Task: estimate the r2SCAN+rVV10 result for a free-standing (011) film of 8 cation layers cut from polar orthorhombic (Pca21) Hf0.5Zr0.5O2 (polar axis c, Hf and Zr in alternate planes, with 3 HF taken up on each face per 37 Å² cell) (remark: not checked against measurements).
Answer: normalised mid-film polar displacement δ/δ_bulk along the bulk displacement direction 68 %, in-plane polar displacement of cations relative to anions at the film centre (magnitude) 0.203 Å and relative cation–anion displacement at the centre of the film (positive for cations shifted towards the positive surface) 0.074 Å

Task: estimate the r2SCAN+rVV10 result for a freestanding (111)-oriented HfO₂ thin film 2 cation layers thick, cut from the ferroelectric orthorhombic Pca2_1 phase (polar axis [001], no adsorbates) (remark: not checked against measurements).
Answer: normalised mid-film polar displacement δ/δ_bulk along the bulk displacement direction 64 %, in-plane polar displacement of cations relative to anions at the film centre (magnitude) 0.208 Å and relative cation–anion displacement at the centre of the film (positive for cations shifted towards the positive surface) 0.026 Å